Simulation summary

PBEsol+DMFT gives Nb3MoN2 (space group P3m1) a maximum long-time d-shell magnetic moment in the paramagnetic phase of 0.139 μ_B, a largest instantaneous d-electron local moment of 1.782 μ_B and a quasiparticle mass enhancement of 1.114. PBEsol+DMFT gives TiPSe (space group Immm) a maximum long-time d-shell magnetic moment in the paramagnetic phase of 0.000 μ_B, a largest instantaneous d-electron local moment of 1.565 μ_B and a quasiparticle mass enhancement of 1.061. PBEsol+DMFT gives CrFeIr2 (space group Pmmm) (+3% (001) biaxial strain) a maximum long-time d-shell magnetic moment in the paramagnetic phase of 1.699 μ_B, a largest instantaneous d-electron local moment of 2.354 μ_B and a quasiparticle mass enhancement of 2.700. PBEsol+DMFT predicts that TaNi6Sb (space group P4/mmm) has a maximum long-time d-shell magnetic moment in the paramagnetic phase of 0.122 μ_B, a largest instantaneous d-electron local moment of 1.032 μ_B and a quasiparticle mass enhancement of 1.342. PBEsol+DMFT gives Sc2Ni3MnGe4 (space group P-4m2) (at the lattice parameters of Y2Ni3MnGe4) a maximum long-time d-shell magnetic moment in the paramagnetic phase of 2.540 μ_B and a largest instantaneous d-electron local moment of 2.996 μ_B. PBEsol+DMFT predicts that VB4 (space group Immm) has a maximum long-time d-shell magnetic moment in the paramagnetic phase of 0.198 μ_B, a largest instantaneous d-electron local moment of 1.757 μ_B and a quasiparticle mass enhancement of 1.204. PBEsol+DMFT gives BaPbTiNbO6 (space group I4/mmm) (under an applied pressure of 1.5 GPa) a maximum long-time d-shell magnetic moment in the paramagnetic phase of 0.159 μ_B, a largest instantaneous d-electron local moment of 1.453 μ_B and a quasiparticle mass enhancement of 1.221. PBEsol+DMFT predicts that Cr6In6P2N (space group C2/m) has a maximum long-time d-shell magnetic moment in the paramagnetic phase of 3.134 μ_B and a largest instantaneous d-electron local moment of 3.463 μ_B.